Formula, Symmetry, measured, Functional, Result
K₄Ba₄Bi₄HfSn₃O₂₄, I4mm, -, r2SCAN meta-GGA, ρ 7.10 g/cm3
B1 lithium bromide, -, "density = 3.46 g/cm³ (rock-salt), cohesive energy = 622.48 kJ/mol (298 K)", r2SCAN+rVV10, ρ 3.58 g/cm3; formation energy ΔEcp relative to the most competing phases -927 meV/atom; cohesive energy per atom 3.29 eV atom⁻¹